## organosilicate glass (SiCOH) in porous form (methyl:Si = 2:3, cell formula Si27C18O45H54), reaction Si-O + H2O → Si-OH + H-O of one molecule with one Si-O bond, at one 1.63 Å bond picked as typical, with the attacked Si bonded to 3 O and 1 C, and the leaving O to 2 Si at an angle of 134° to the bond
r²SCAN+rVV10 results
remark: the glass is a bond-switching model
calculated E_g(Γ) before the molecule arrives: 6.33 eV
calculated HOMO–LUMO gap of the reactant-complex cell at Γ: 6.09 eV
calculated transition-state band gap at Γ: 5.83 eV
calculated band gap E_g of the simulation cell (Γ point, product): 6.32 eV

## initially clean TiN(100) with 2.8 O atoms added per nm², recoil ejection of TiO from the surface, kick along the outward normal to the group TiO as a whole, which has 5 Ti-N bonds to the surface and whose Ti lies 1.65 Å below the highest atom, 0.71 nm² cell at 0 K, one trajectory after a recoil of 7.482 eV
r²SCAN molecular dynamics results
strongest force attracting the TiO species back towards the surface: 4.49 eV/Å
upward displacement of the TiO at maximum restoring force: 0.940 Å
polar ejection angle θ of TiO at the moment of escape: 0 degrees
translational kinetic energy of TiO parallel to the surface at the moment of escape: 0.00 eV
ro-vibrational KE of TiO upon detachment from the surface: 0.00 eV
E_k(slab) when the TiO gets clear of the surface: 0.32 eV

## the reaction SiBr3I* → SiBr2I* + Br* on Si-terminated tetragonal MoSi2(112)
optB88-vdW//rev-vdW-DF2 results
remark: not checked against measurements; an adsorbate has partly split
reaction energy for separately adsorbed reactants and products: -1.21 eV

## O vacancy near the SiO2/Si0.5Ge0.5(001) interface, with Si0.5Ge0.5 strained to Si, 4.5 Å into the amorphous SiO2 from interface 2, at a site bonded to 2 Si
r2SCAN results
remark: one site in one model; not converged with the cell's size; the same calculation in HSE06 missed its lab check
effective correlation energy U_eff at charge state +1: -1.84 eV

## khatyrkite (copper dialuminide), Fe_{Cu}
PBEsol results
remark: not checked against measurements
formation energy change ΔE_form for a -1.5% hydrostatic change in cell volume: -32 meV
formation energy change ΔE_form for a +1.5% hydrostatic change in cell volume: 32 meV
formation energy shift under -2% in-plane biaxial strain on (001): -2 meV
formation energy shift under +2% in-plane biaxial strain on (001): -15 meV
formation energy relative to the unstrained crystal at -1% strain under [100] uniaxial stress: 0 meV
formation energy relative to the unstrained crystal at +1% strain under [100] uniaxial stress: -2 meV

## aluminum nitride (AlN), S_{N}, charge +1, no free-carrier scattering, averaged over directions
r²SCAN + T-matrix and Boltzmann transport results
remark: this method missed its lab check on dopants that give free carriers; the defect's scattering is probably a little low
lattice thermal conductivity κ_L (300 K, 1e17 defects/cm³): 344 W/(m K)
phononic thermal conductivity at room temperature with 1 × 10¹⁸ defects per cubic centimeter: 339 W/(m K)
lattice thermal conductivity (LTC) with 1 × 10^19 defects/cm^3 at room temperature: 305 W/(m K)
κ_L at room temperature with 1 × 10²⁰ defects/cm³: 196 W/(m K)
κ_ph (T = 300 K, n_def = 1 × 10²¹ cm⁻³): 86.8 W/(m K)

## monoclinic HfO2 (P21/c), interstitial Au
r²SCAN with HSE06 band edges results
remark: a lower state may be missing; the carriers may be the host's own; such peaks were too low in GaN
photoluminescence peak energy for radiative recombination of a valence-band hole with the defect in charge state -1: 2.46 eV

## S phase (Al2CuMg)
r²SCAN + SOC results
remark: not checked against measurements
ballistic conductance per unit area across the (001) plane: 0.667 ×10¹⁵ S/m²
ballistic conductance per unit area across the (100) plane: 0.616 ×10¹⁵ S/m²
ballistic conductance per unit area across the (010) plane: 0.487 ×10¹⁵ S/m²
ballistic conductance per unit area across the (110) plane: 0.612 ×10¹⁵ S/m²
ballistic conductance per unit area across the (101) plane: 0.665 ×10¹⁵ S/m²
ballistic conductance per unit area across the (011) plane: 0.639 ×10¹⁵ S/m²

## Si2Cl6* -> SiCl2SiCl3* + Cl* on IrSi(011) with Si termination, in the b < a < c setting
harmonic transition-state theory on RPBE//rev-vdW-DF2 results
remark: the reactant is unbound in this method, so this means little
log10(k_f/s⁻¹) at 200 °C: 0.7
log10(k_f/s⁻¹) at 300 °C: 2.7
log10(k_f/s⁻¹) at 400 °C: 4.1

## Ru (0001), bare, reaction HCOOH → O2CH* + H* (by O-H scission), 1.01 nm² cell, gas at 10 Pa
transition-state theory on optB88-vdW//r²SCAN+rVV10 results
remark: r2SCAN+rVV10 missed its lab check on sticking probabilities; assumes that the H is carried off; with estimated vibrations
log10(net TOF / s⁻¹) at 150 °C, without competing reactions: 4.6
log10(net TOF / s⁻¹) at 250 °C, without competing reactions: 4.5
log10(net TOF / s⁻¹) at 350 °C, without competing reactions: 4.5
log10(net TOF / s⁻¹) at 450 °C, without competing reactions: 4.4

## amorphous 4:1:1 indium-gallium-zinc oxide, In atom (bonded to 5 O at 2.09 to 2.16 Å), defect-free, quenched sample 1
r2SCAN results
remark: such values missed their lab check, which had only other elements; a learned potential made the glass
nuclear quadrupole interaction constant C_Q(¹¹⁵In): 177 MHz
EFG asymmetry parameter η: 0.57

## amorphous Ga-Zn oxide (Ga:Zn = 5:1), O atom (of those within 4 Å) whose 1s level changes most at an O vacancy holding one H (charge -1; with two electrons trapped on metals)
HSE06 on r²SCAN geometries results
remark: such values missed their lab check; a learned potential made the glass; most sites are probably less stable than at charge +1
average absolute ¹⁷O quadrupole coupling constant C_Q for 6 sites: 4.64 MHz
lower end of the range of ¹⁷O C_Q magnitudes across 6 sites: 2.17 MHz
greatest magnitude of C_Q = e²qQ/h for ¹⁷O among 6 sites: 5.99 MHz
1σ dispersion in the magnitude of C_Q (e²qQ/h) for ¹⁷O over 6 sites: 1.38 MHz

## amorphous SiO2 with 4.1 OH per nm², MoF6 adsorbed on a full inhibitor layer of acetylacetone (enol) (bound by Hacac → C5H7O2* + H*; 0.7 per nm²), 1.45 nm² cell
transition-state theory on rev-vdW-DF2//r²SCAN+rVV10 results
remark: not checked against measurements; one patch of a glass that a learned potential made; the slab has a lower form; with estimated vibrations
Arrhenius activation energy of molecular desorption at 400 °C: 0.45 eV
log10 of the molecular desorption rate constant in s⁻¹ at 250 °C: 11.0
log10 of the molecular desorption rate constant in s⁻¹ at 400 °C: 12.0
log10 of the molecular desorption rate constant in s⁻¹ at 550 °C: 12.6

## freestanding ZrO2 membrane with (001) faces and 6 cation layers, derived from the tetragonal P42/nmc polymorph, indexed on a 3.6 × 3.6 × 5.2 Å cell, with 1 × (O replaced by 2 Cl) on each face per 26 Å² cell
r²SCAN+rVV10 results
remark: not checked against measurements; it may have no barrier to the lower form; only metastable
surface excess stress parallel to the cell edge of length 5.08 Å (positive values indicate tension): -4.82 N/m
surface stress in the in-plane direction orthogonal to the 5.08 Å edge of the surface cell (positive values tensile): -4.85 N/m
absolute shear surface stress along the 5.08 Å lattice vector: 1.10 N/m

## gaseous BF2I, name: difluoroiodoborane
ωB97M-V//ωB97X-D3(BJ) results
I 5p character of the orbital vacated on vertical ionization: 95 %
root-mean-square (RMS) radius of the orbital from which the electron is removed in vertical ionization: 1.5 Å

## reaction Al(C2H5)* + H* → Al* + C2H6* on Al-terminated γ-TiAl(110)
harmonic transition-state theory on optB88-vdW//rev-vdW-DF2 results
remark: the same calculation in rev-vdW-DF2 missed its lab check on barriers
log10 of the site-normalized forward rate constant in s⁻¹ at unit coverages, 200 °C: -9.8
log10 of the site-normalized forward rate constant in s⁻¹ at unit coverages, 300 °C: -5.8
log10 of the site-normalized forward rate constant in s⁻¹ at unit coverages, 400 °C: -2.9
log10 of the reverse reaction rate per site in s⁻¹ at unit coverages and 300 °C: 1.0

## monoclinic (P21/c) HfO2 with Zr on 25% of the cation sites, with the dopants filling adjacent cation planes in turn, normal to the polar phase's b axis, stress-free, Hf24Zr8O64 cell
HSE06 results
mean static k value at fixed strain: 17.5
smallest principal static relative permittivity, strain-clamped: 14.8
intermediate principal value of the clamped static dielectric tensor: 18.0
largest principal static ε_r at constant strain: 19.8

## O on an outer site of N in free-standing monolayer MoSi2N4
dielectric-dependent range-separated hybrid r²SCAN results
most stable charge state for E_F at midgap: 1 e
most positive stable charge state: 1 e
most negative thermodynamically stable charge: 0.00 e

## decomposition of surface-bound CH3CH to surface-bound CH3 and CH on silicon-terminated tetragonal WSi2(112)
harmonic transition-state theory on optB88-vdW//rev-vdW-DF2 results
remark: the same calculation in rev-vdW-DF2 missed its lab check on barriers; the surface itself rearranges
log10(k_f/s⁻¹) at 200 °C: -5.9
log10(k_f/s⁻¹) at 300 °C: -2.6
log10(k_f/s⁻¹) at 400 °C: -0.2
log10 of the reverse reaction rate per site in s⁻¹ at unit coverages and 300 °C: -10.7

## gaseous Te(SiMe3)F, name: fluoro(trimethylsilyl)tellurium
ωB97X-D3(BJ) results
zero-point energy correction: 3.107 eV

## HfO2:Ca (Pca2₁, 3.12% cation-site substitution, 1.56% of O sites vacant for charge balance), (111) film at -2% biaxial strain, one quasi-random Hf31CaO63 cell, uniform polarization reversal with oxygen crossing the cation planes, through Pbcm
r²SCAN+rVV10 results
remark: this method missed its lab check; real films switch at far lower fields
homogeneous-switching coercive field from the path's steepest slope, forward: 17.9 MV/cm
homogeneous-switching coercive field from the path's steepest slope, backward: 20.6 MV/cm

## boron-doped HfO2, monoclinic P21/c polymorph, 6.25% cation-site substitution, 1.56% of O sites vacant as compensation, stress-free, one quasi-random Hf30B2O63 cell
HSE06 on r²SCAN+rVV10 geometries results
remark: not checked against measurements
top of the occupied states relative to that of the polar Pca2_1 phase, anion-aligned: -0.08 eV
conduction-band-minimum shift from the polar Pca21 phase's value, anion-aligned: -0.01 eV

## gaseous SiCl3(NEtMe), name: trichloro(ethylmethylamino)silane
ωB97M-V without VV10//ωB97X-D3(BJ) results
remark: not checked against measurements
electronic contribution to the mean static polarizability: 16.2 Å^3

## low-density a-InGaZnO4 (ρ = 5.53 g/cm³), O atom (bonded to 1 In, 1 Ga and 1 Zn; 3.77 Å from the defect) at an O vacancy holding one H (charge -1; as H on metal; the missing O was bonded to 2 In, 1 Ga and 1 Zn; nearest metals Zn at 1.9 Å, Ga at 2.0 Å, In at 2.6 Å, In at 2.8 Å and Ga at 3.2 Å)
HSE06 on r²SCAN geometries results
remark: such values missed their lab check; a learned potential made the glass; metals trap two of the electrons, and in HSE06 such forms are almost never as stable as charge +1
¹⁷O quadrupolar coupling constant C_Q: 5.86 MHz